the gas-phase dissociative ionization e⁻ + AlMe3(OMe2) → AlMe3 + Me2O⁺ + 2 e⁻ was studied in ωB97M-V//ωB97X-D3(BJ) (remark: not checked against measurements), where its thermochemical reaction threshold ΔE(0 K) equals 10.57 eV.

Within r²SCAN+rVV10, wurtzite Al0.75Sc0.25N with Hf on 6.25% of the cation sites and compensating vacancies on 2.08% of the cation sites (stress-free, one quasi-random Al32Sc12Hf3N48 cell, uniform polarization reversal through the layered hexagonal structure) is found to have a volume per cation at the transition state of 21.94 Å^3, an axial ratio c/a at the transition state of 1.282 and a calculated E_gap (at the transition state) of 2.20 eV.

Within LAK on r²SCAN geometries, an H atom (neighbours Zn at 1.81 Å (which has 4 O); nearest O at 2.33 and 2.39 Å) with the most spin in its sphere at interstitial H (charge 0; as H on metal; nearest metals Zn at 1.8 Å, Zn at 2.4 Å, Ga at 2.7 Å, Ga at 2.8 Å and In at 3.3 Å) in amorphous oxide with a metal composition of In:Ga:Zn = 1:3:6 (remark: a learned potential made the glass; the structure isn't a minimum in HSE06; this form is never the stable one in HSE06) is found to have a site-projected s spin magnetisation (PAW sphere) of 0.271 electrons.

fluorine substituting for oxygen in amorphous gallium zinc oxide with Ga:Zn = 5:1 (O site, originally CN = 3 with r(O–Ga) = 1.79, 1.88, 1.91 Å) was studied in HISS (remark: a learned potential made the glass; not checked against measurements; one site in one model), where its (+/−) defect level below the bottom of the conduction band equals 0.96 eV.

gaseous AlMe(acac)⁻ (triplet, anion of: (acetylacetonato)(methyl)aluminium) was studied in ωB97M-V//ωB97X-D3(BJ) (remark: the singlet is spin-contaminated, so the true gap is probably about twice this; a ground state's spin is unsure), where its ΔE(triplet → singlet) excluding zero-point energy equals 0.02 eV.

(2,4-dimethylpentadienyl)(ethylcyclopentadienyl)ruthenium adsorbed on Si(100)-(2×1), with one Cl on each dimer atom (adsorbed as the whole molecule, 0.85 per square nanometre) was studied in r²SCAN+rVV10 (remark: not checked against measurements; the gap nearly closes, so it's sensitive to the cell and method), where its E_slab+ads − E_slab − E_ads,free equals -0.64 eV.

Within DFT (r2SCAN), silicon at the Σ7 (21-30)[0001] symmetric tilt grain boundary in hcp ruthenium (solute concentration at the boundary of 1 atom/0.61 nm²) (remark: not checked against measurements; the host has moments that may be an artifact) is found to have a free-surface segregation energy, ΔE_seg^FS, relative to substitutional solute in bulk Ru, for the lowest-energy site on either fracture surface (negative = segregation favored) of -1.92 eV.

the reaction Al(N(CH3)2)2* + RhCl(CO)2* → Al(N(CH3)2)2Cl* + Rh(CO)2* on Al/Rh-terminated RhAl(110) was studied in harmonic transition-state theory on rev-vdW-DF2 (remark: this method missed its lab check on barriers), where its 200 °C forward rate constant per site at unit coverages, log10(k/s⁻¹) equals 12.7, its 300 °C forward rate constant per site at unit coverages, log10(k/s⁻¹) equals 12.8, its 400 °C forward rate constant per site at unit coverages, log10(k/s⁻¹) equals 12.9 and its log₁₀(k_−1/s⁻¹), reverse step, per site with θ = 1 for each reacting adsorbate, T = 300 °C equals 5.2.

polar orthorhombic (Pca21) ZrO₂ with Ga on 6.25% of the cation sites and compensating vacancies on 1.56% of the O sites (fully relaxed, one Zr₃₀Ga₂O₆₃ special quasirandom structure (SQS), single-domain, x_1 along the long axis and x_3 along P, with P referenced to fluorite) was studied in DFT-PBEsol (remark: not checked against measurements), where its piezoelectric stress coefficient e33 equals -1.23 C m⁻², its piezoelectric stress coefficient e31 equals -1.10 C m⁻², its piezoelectric stress coefficient e32 equals -1.85 C m⁻², its piezoelectric stress coefficient e15 equals -0.22 C m⁻² and its piezoelectric stress coefficient e24 equals 1.04 C m⁻².

gaseous Ge(CH2Ph)Cl3⁺ (doublet, cation of: (benzyl)trichlorogermane) was studied in ωB97X-D3(BJ), where its zero-point energy correction equals 3.361 eV.

MnP-type RhSb (crystal structure from r2SCAN, cell edges b, a, c in order of increasing length) was studied in HSE06 + Boltzmann transport with a constant mean free path (remark: the same calculation in r2SCAN missed its lab check; the mean Hall coefficient's sign depends on the scattering that is assumed), where its ordinary R_H at 295 K (H ∥ a, low-field limit, negative if electron-like) equals 0.970 ×10⁻¹⁰ m³/C, its ordinary Hall coefficient for B ∥ b and ω_cτ ≪ 1 at 295 K (R_H < 0 for electrons) equals -4.65 ×10⁻¹⁰ m³/C, its ordinary weak-field Hall coefficient at 295 K with the field along the c axis (negative for electron-like carriers) equals 0.265 ×10⁻¹⁰ m³/C and its direction-averaged ordinary low-field Hall coefficient R_H at 295 K (negative for electrons) equals -1.14 ×10⁻¹⁰ m³/C.

the reaction Pt(CH3)2* → Pt(CH2)(CH3)* + H* on Si-terminated PtSi(011) (axes b < a < c) was studied in rev-vdW-DF2, where its C-H separation at the saddle point for the dissociating bond equals 1.77 Å, its ν_imag of the transition state (magnitude, slab frozen) equals 760 cm⁻¹, its net QTAIM charge on the adsorbate in the transition state equals -0.64 e and its ZPE correction to the forward barrier equals -0.14 eV.

(Zn, Zr)-codoped w-AlN with Zn on 16.7% and Zr on 16.7% of cation sites ((0001) film, ε_xx = ε_yy = -1%, single SQS cell (Al₃₂Zn₈Zr₈N₄₈), single ferroelectric domain) was studied in DFT (r2SCAN) (remark: not checked against measurements), where its piezoelectric stress coefficient e33 equals 1.75 C m⁻², its piezoelectric stress coefficient e31 equals -0.71 C m⁻², its piezoelectric stress coefficient e15 equals -0.38 C m⁻² and its thin-film piezoelectric stress constant e31,f (clamped) equals -1.45 C m⁻².

A free-standing (110) nanofilm (thickness 0.73 nm) of Co (space group Fm-3m) (6-monolayer film, J ∥ [1-10], 300 K) was studied in DFT-PBEsol (remark: not checked against measurements), where its ballistic conductance divided by width (G_b/W) equals 12.8 G₀/nm, its area-specific ballistic conductance G_bal/A equals 1.35 ×10¹⁵ S/m², its ballistic conductance per unit area relative to bulk equals 0.813, its conductivity relative to bulk at the same constant relaxation time equals 0.819 and its G↑/(G↑ + G↓) in the ballistic limit (↑ = majority spin) equals 40 %.

Within TASK on r²SCAN geometries, Si3Ge (P-4m2) with Al on 2.08% of the Si sites (7.5×10²⁰ cm⁻³) (ordered alloy, periodic array of neutral dopants, site beside 2 Si and 2 Ge, at the undoped r2SCAN lattice, site symmetry mm2, no spin-orbit coupling) (remark: not checked against measurements; another form is close in energy, and other methods may prefer it) is found to have a free-hole density normalized to the dopant density (p/N_dop) of 1.

Within rev-vdW-DF2, the reaction IrF* + H* → Ir* + HF* on Ir(211) (remark: this method puts whole depositions too far uphill) is found to have a ΔE of reaction with adsorbates at infinite separation of 1.26 eV.